Simulation summary

At the HISS level, BaNi3Zn2 in P6/mmm shows an electronic density of states near the Fermi level (within about 0.4 eV) of 0.286 states/eV per atom.
At the HSE level, neutral gadolinium on the palladium site (GdPd) in GdPd2O4 in #88 (28-atom cell) shows an electronic density of states near the Fermi level (within about 0.4 eV) of 0.051 states/eV per atom, a spin polarization near the Fermi level of -1.36 %, a total magnetization of the cell of 34 μB and a largest local magnetic moment (spin contribution) of 6.931 μB.
According to r²SCAN, a neutral palladium vacancy (VPd) (site 1 of 2) in Ba2Pd6SnSb in #12 (30-atom cell) has an electronic density of states near the Fermi level (within about 0.4 eV) of 0.414 states/eV per atom.
At the HSE level, a neutral zirconium vacancy (VZr) (5-fold site) in Zr2TiC2 in #12 (30-atom cell) shows an electronic density of states near the Fermi level (within about 0.4 eV) of 0.397 states/eV per atom.
According to r²SCAN, BaFeCuGa5 in #12 has an electronic density of states near the Fermi level (within about 0.4 eV) of 0.398 states/eV per atom, a spin polarization near the Fermi level of -26.82 % and a largest local magnetic moment (spin contribution) of 2.075 μB.
According to r2SCAN+rVV10, Ti5Pt3 in #65 has an electronic density of states near the Fermi level (within about 0.4 eV) of 1.138 states/eV per atom.
At the r2SCAN+D3(BJ)-ATM level, a neutral palladium vacancy (VPd) (site 5 of 7) in Pd13In3 in #38 (32-atom cell) shows an electronic density of states near the Fermi level (within about 0.4 eV) of 0.734 states/eV per atom.
At the HSE level, NiAl8 in #139 shows an electronic density of states near the Fermi level (within about 0.4 eV) of 0.353 states/eV per atom.
At the MS-B86bl level, Te substituting for Se in Pd3Tl2Se2 in R-3m (1 in 8) shows an electronic density of states near the Fermi level (within about 0.4 eV) of 0.508 states/eV per atom.
According to GGA-PBEsol, ScMnFe4 in #216 has an electronic density of states near the Fermi level (within about 0.4 eV) of 1.039 states/eV per atom, a spin polarization near the Fermi level of 29.26 %, a Voigt–Reuss–Hill shear modulus of 84.71 GPa, a VRH Young's modulus of 218.6 GPa, an elastic tensor component C11 of 266.7 GPa and an elastic tensor component C12 of 126.9 GPa.
At the HSE level, a tin substitutional on silicon (SnSi) (9-fold site) in BaRh6Si4 in #187 (8.33% Sn) shows an electronic density of states near the Fermi level (within about 0.4 eV) of 0.257 states/eV per atom.
According to MS0, a neutral oxygen interstitial defect (O_i) in Sc2Pt3Al in #166 (24-atom cell) has an electronic density of states near the Fermi level (within about 0.4 eV) of 0.411 states/eV per atom.
At the HSE level, a neutral scandium vacancy (VSc) in ScTi2PtN in #140 (30-atom cell) shows an electronic density of states near the Fermi level (within about 0.4 eV) of 0.361 states/eV per atom.
According to revTPSS, a zirconium substitutional on hafnium (ZrHf) (site 5 of 5) in Hf5Ti2C3N4 in #160 (20% Zr) has an electronic density of states near the Fermi level (within about 0.4 eV) of 0.275 states/eV per atom.
At the HSE level, a neutral zinc vacancy (VZn) in ScCo4Zn in #216 (24-atom cell) shows an electronic density of states near the Fermi level (within about 0.4 eV) of 0.380 states/eV per atom, a spin polarization near the Fermi level of -12.30 %, a total magnetization of the cell of 25.76 μB and a largest local magnetic moment (spin contribution) of 1.971 μB.
According to r²SCAN, a neutral Sb-on-Sc antisite in ScHfSb in P4/nmm (24-atom cell) has an electronic density of states near the Fermi level (within about 0.4 eV) of 0.762 states/eV per atom.